Computed values

With PBEsol+DMFT, we obtain for MgPd2O3 (space group C2/m) a largest lasting magnetic moment of any d shell in the paramagnetic regime of 1.378 μ_B and a maximum instantaneous local moment of a d shell of 1.595 μ_B.